Calculated properties

Formula & Space group & System & Theory & Result \\
\hline
trigonal ordered HgBeSe$_{0.5}$Te$_{1.5}$ & No. 156 & (10$\bar{1}$0) plane strained biaxially by +1.6% & HSEsol & calculated bandgap energy 0.17 eV \\
rhombohedral Pb$_4$MgS$_5$ & No. 166 & - & PBEsol & calculated minimum direct band gap 0.413 eV \\
tetragonal InAg$_2$SbSe$_4$ & No. 119 & (001) plane strained biaxially by -1% & HSE06 & electronic density of states near the Fermi level (within about 0.2 eV) 0.158 states/eV per atom \\
orthorhombic Ni$_7$Ti$_2$ & No. 69 & - & PET-OMat-S (machine-learned potential) & formation energy from the elements -0.33 eV/atom \\